Computed values

- CaZr2MoIn2 in P4/mmm, tetragonal, spin-orbit: if heavy: DFT-r2SCAN Allen-Dynes logarithmic average frequency ωln (r2SCAN, any SOC correction included) 11.7 meV, r2SCAN London penetration depth λL in the clean limit, including any SOC correction 70 nm, r2SCAN superconducting coherence length in the clean limit, including any spin-orbit correction 298 nm, superconducting gap variation across the Fermi surface (r2SCAN, SOC-corrected where applicable) 95 %, λ⟨ω²⟩ (r2SCAN, with any SOC correction) 117 meV², μ₀H_c(0 K) 13 mT
- NaCl-type ZrAs, spin-orbit: if heavy: DFT-r2SCAN Allen-Dynes logarithmic average frequency ωln (r2SCAN, any SOC correction included) 12.5 meV, r2SCAN London penetration depth λL in the clean limit, including any SOC correction 45 nm, r2SCAN superconducting coherence length in the clean limit, including any spin-orbit correction 72 nm, superconducting gap variation across the Fermi surface (r2SCAN, SOC-corrected where applicable) 68 %, λ⟨ω²⟩ (r2SCAN, with any SOC correction) 196 meV², depairing critical current density in the clean limit 70 MA/cm²